Q: What does HSE06 give for a V<sub>Si</sub><sup>0</sup> center (next to 4 Si) in SnGeSi<sub>14</sub> (space group I-4m2) (simulation box of 32 atoms)?
A: The calculated gap between filled and empty levels is 0.000 eV.

Q: What does LDA give for a Hg<sub>In</sub> center (site 4 of 7) in In<sub>7</sub>GaAs<sub>6</sub>Sb<sub>2</sub> (space group Pm) (x_Hg = 14.3%)?
A: The calculated gap between filled and empty levels is 0.000 eV.

Task: estimate the HSE06 result for a V<sub>F</sub><sup>0</sup> center (site 3 of 3) in CuZnF<sub>5</sub> (space group C2/c) (simulation box of 28 atoms) (remark: not the ground state).
Answer: calculated gap between filled and empty levels 0.798 eV, net spin moment of the cell 7 μB and largest spin moment on one atom 1.302 μB

Q: What does r²SCAN+D3(BJ)-ATM give for cubic trizinc dinitride?
A: The calculated gap between filled and empty levels is 0.151 eV.

Q: What does HSE06 give for a Cu<sub>i</sub><sup>0</sup> center in strontium hexafluorogermanate (space group R-3) (simulation box of 32 atoms)?
A: The calculated gap between filled and empty levels is 2.860 eV, the net spin moment of the cell is 1 μB and the largest spin moment on one atom is 0.594 μB.

Q: What does GGA-PBEsol give for Nb<sub>4</sub>AsP<sub>3</sub> (space group Pc) (remark: doubtful)?
A: The calculated gap between filled and empty levels is 0.018 eV.

Task: estimate the DSH result for a Sb<sub>S</sub> center (site 2 of 5) in Hf<sub>2</sub>Sn<sub>2</sub>S<sub>5</sub>Se<sub>3</sub> (space group Pm) (1-in-10 replacement) (remark: doubtful: a missing or small moment may come from starting with too little spin, or none).
Answer: calculated gap between filled and empty levels 0.000 eV, net spin moment of the cell 0.000 μB and largest spin moment on one atom 0.000 μB

Task: estimate the optB88-vdW result for an As<sub>Se</sub> center in Cd<sub>3</sub>HgS<sub>3</sub>Se (space group Amm2) (1-in-4 replacement).
Answer: calculated gap between filled and empty levels 0.000 eV

Task: estimate the vdW-DF3-opt1 result for a V<sub>Se</sub><sup>0</sup> center (site 1 of 2) in Pb<sub>4</sub>SSe<sub>3</sub> (space group Imm2) (simulation box of 32 atoms).
Answer: calculated gap between filled and empty levels 0.000 eV

Task: estimate the HSE06 result for V<sub>3</sub>Zn<sub>2</sub>N (space group P4<sub>1</sub>32).
Answer: calculated gap between filled and empty levels 0.087 eV

Task: estimate the HSE06 result for a Cd<sub>Al</sub> center (site 6 of 7) in InAl<sub>7</sub>P<sub>2</sub>As<sub>6</sub> (space group Pm) (1-in-14 replacement).
Answer: calculated gap between filled and empty levels 0.000 eV

Q: What does GGA-PBEsol give for Nb substituting for Al in Ti3Al (space group P63/mmc) (1 in 6)?
A: The calculated gap between filled and empty levels is 0.000 eV.

Task: estimate the SCAN+rVV10 result for As substituting for Se in CdHg2S2Se (space group Cmc21) (1 in 6).
Answer: calculated gap between filled and empty levels 0.000 eV

Task: estimate the HSE06 result for an I<sub>Te</sub> center (next to 4 Pb and 2 Sn) in PbSnSeTe (space group Pmm2) (1-in-8 replacement).
Answer: calculated gap between filled and empty levels 0.000 eV

Q: What does AM05 give for a V<sub>Bi</sub><sup>0</sup> center (8-fold site) in Ba<sub>5</sub>Bi<sub>2</sub>O<sub>2</sub> (space group P4/mmm) (simulation box of 36 atoms) (remark: doubtful: the moment doesn't fit the electron count, so bands are partly filled on this k-mesh)?
A: The calculated gap between filled and empty levels is 0.000 eV.

Task: estimate the r²SCAN result for LuGaB2O5N (space group P1) (far pair).
Answer: calculated gap between filled and empty levels 1.778 eV

Q: What does HSE06+D3(BJ) give for a V<sub>I</sub><sup>0</sup> center in zirconium(III) iodide (space group P-31m) (simulation box of 24 atoms) (remark: doubtful: a missing or small moment may come from starting with too little spin, or none)?
A: The calculated gap between filled and empty levels is 0.000 eV.

Task: estimate the PBE0 result for a N<sub>O</sub> center (site 4 of 4) in scandium orthotantalate (space group P2<sub>1</sub>) (x_N = 12.5%).
Answer: calculated gap between filled and empty levels 3.081 eV, net spin moment of the cell 1 μB and largest spin moment on one atom 0.538 μB

Task: estimate the DD-r²SCANH result for a N<sub>P</sub> center (site 2 of 2) in GaAl<sub>5</sub>P<sub>3</sub>Sb<sub>3</sub> (space group Pmm2) (1-in-6 replacement).
Answer: calculated gap between filled and empty levels 0.000 eV

Q: What does GGA-PBEsol give for the neutral Cu(i) defect in RbK5As2 (space group P3m1) (24-atom cell)?
A: The calculated gap between filled and empty levels is 0.000 eV.

Q: What does r²SCAN give for AuCuIn<sub>2</sub>Te<sub>4</sub> (space group I-42m)?
A: The calculated gap between filled and empty levels is 0.018 eV.

Q: What does GGA-PBEsol give for a V<sub>Mn</sub><sup>0</sup> center in potassium manganese trichloride (space group P-1) (simulation box of 30 atoms)?
A: The calculated gap between filled and empty levels is 0.565 eV.

Task: estimate the HSE06 result for a Zr<sub>Pd</sub> center in L12 Pd<sub>3</sub>Sn (space group Pm-3m) (1-in-24 replacement).
Answer: calculated gap between filled and empty levels 0.000 eV

Q: What does r²SCAN give for a Pb<sub>Hg</sub> center in stannite-type Cu<sub>2</sub>HgGeS<sub>4</sub> (1-in-4 replacement)?
A: The calculated gap between filled and empty levels is 0.129 eV.